Simulation summary

We ran rev-vdW-DF2 on TaHfSe4 (P-6m2, #187) and found that its lowest optical phonon at the zone centre (negative if imaginary) is 10.68 cm⁻¹.
We ran LDA on rhombohedral Bi2Se3 (R-3m) (+3% biaxial strain in the (0001) plane, other dimensions held) and found that its lowest optical phonon at the zone centre (negative if imaginary) is 41.62 cm⁻¹.